Simulation summary

ωB97M(2) with measured sublimation enthalpies and rev-vdW-DF2's formation energy of the solid predicts that the reaction TiF4(g) + 4 SiCl4(g) + 8 H2(g) → TiSi2(s) + 2 SiF2(g) + 16 HCl(g) (remark: the same calculation in ωB97M-V missed its lab check) has a heat of reaction at 298 K (ΔH) of 13.37 eV.

ωB97M(2) with measured sublimation enthalpies and rev-vdW-DF2's formation energy of the solid gives the reaction 3 Mo((CH3)3CN)2(N(CH3)2)2(g) + SiHCl3(g) → Mo3Si(s) + 6 CH3C(CH2)CH3(g) + 6 CH3NCH2(g) + 5 H2(g) + 3 N2(g) + 3 HCl(g) (remark: the same calculation in ωB97M-V missed its lab check) a heat of reaction at 298 K (ΔH) of 8.76 eV.

ωB97M(2) with measured sublimation enthalpies and rev-vdW-DF2's formation energy of the solid gives the reaction Mo(PF$_3$)$_6$(g) + 4 Si$_2$Cl$_6$(g) → MoSi$_2$(s) + 6 SiCl$_4$(g) + 6 PF$_3$(g) (remark: the same calculation in ωB97M-V missed its lab check) a heat of reaction at 298 K (ΔH) of 0.68 eV.

ωB97M(2) with measured sublimation enthalpies gives the reaction RuO4(g) + 4/3 SiH4(g) → Ru(s) + 4/3 SiO(g) + 8/3 H2O(g) (remark: the same calculation in ωB97M-V missed its lab check) a heat of reaction at 298 K (ΔH) of -5.67 eV.

ωB97M(2) with measured sublimation enthalpies gives the reaction Cu(dmap)2(g) + 2 [Al(CH3)2Cl]2(g) → Cu(s) + 2 Al(dmap)(CH3)2(g) + 2 Al(CH3)Cl2(g) + 2 CH3(g) (dmap: 1-dimethylamino-2-propoxide) (remark: the same calculation in ωB97M-V missed its lab check) a heat of reaction at 298 K (ΔH) of 1.69 eV.

ωB97M-V with measured sublimation enthalpies and rev-vdW-DF2's formation energy of the solid gives the reaction 13 Al(CH3)3(g) + 5/2 [NiCl2]2(g) → Ni5Al3(s) + 10 Al(CH3)2Cl(g) + 19 CH3(g) (remark: this method missed its lab check) a heat of reaction at 298 K (ΔH) of 13.84 eV.

ωB97M-V with measured sublimation enthalpies gives the reaction Co(EtCp)2(g) + 14 H2O2(g) → Co(s) + 14 CO2(g) + 23 H2(g) (remark: this method missed its lab check) a heat of reaction at 298 K (ΔH) of -38.45 eV.

ωB97M(2) with measured sublimation enthalpies and rev-vdW-DF2's formation energy of the solid predicts that the reaction Ni(EtCp)2(g) + 4 SiH2I2(g) → NiSi2(s) + 2 cyclo[C(CHCH3)CHCHCHCH](g) + 2 SiI4(g) + 5 H2(g) (remark: the same calculation in ωB97M-V missed its lab check) has a heat of reaction at 298 K (ΔH) of 1.11 eV.

CCSD(T) with measured sublimation enthalpies and rev-vdW-DF2's formation energy of the solid gives the reaction Cu(hfac)(vtms)(g) + 7/6 [AlH(CH3)2]3(g) → CuAl2(s) + Al(hfac)(CH3)2(g) + 1/2 Al(CH3)3(g) + vtms(g) + 7/2 CH4(g) (hfac: hexafluoroacetylacetonate, vtms: vinyltrimethylsilane, SiC5H12) a heat of reaction at 298 K (ΔH) of -2.78 eV.

ωB97M(2) with measured sublimation enthalpies and rev-vdW-DF2's formation energy of the solid predicts that the reaction Co(tmeda)Cl2(g) + 3 SiH3CH3(g) → CoSi2(s) + tmeda(g) + SiCl2(g) + 3/2 C2H2(g) + 15/2 H2(g) (tmeda: tetramethylethylenediamine) (remark: the same calculation in ωB97M-V missed its lab check) has a heat of reaction at 298 K (ΔH) of 5.27 eV.

ωB97M(2) with measured sublimation enthalpies predicts that the reaction Pt(CH3)2(cod)(g) + 10 N2H4(g) → Pt(s) + 10 HCN(g) + 9 H2(g) + 10 NH3(g) (cod: 1,5-cyclooctadiene) (remark: the same calculation in ωB97M-V missed its lab check) has a heat of reaction at 298 K (ΔH) of -1.82 eV.

ωB97M(2) with measured sublimation enthalpies predicts that the reaction MoCp(CO)2(NO)(g) + 1/12 N2H4(g) → Mo(s) + 5/6 CpH(g) + 17/6 CO(g) + 7/12 N2(g) + 1/6 H2O(g) (remark: the same calculation in ωB97M-V missed its lab check) has a heat of reaction at 298 K (ΔH) of 0.05 eV.

ωB97M(2) with measured sublimation enthalpies predicts that the reaction Rh(hfac)(CO)2(g) + 1/2 CH3OH(g) → Rh(s) + 1/2 Hhfac(g) + CF3CHO(g) + 1/4 C2H4(g) + 5/2 CO(g) (Hhfac: hexafluoroacetylacetone (enol), hfac: hexafluoroacetylacetonate) (remark: the same calculation in ωB97M-V missed its lab check) has a heat of reaction at 298 K (ΔH) of 1.59 eV.

ωB97M-V with measured sublimation enthalpies and rev-vdW-DF2's formation energy of the solid gives the reaction TiCpCl3(g) + 3 Al(C2H5)3(g) → TiAl(s) + AlCp(g) + AlCl3(g) + 9 C2H4(g) + 9/2 H2(g) (remark: this method missed its lab check) a heat of reaction at 298 K (ΔH) of 8.14 eV.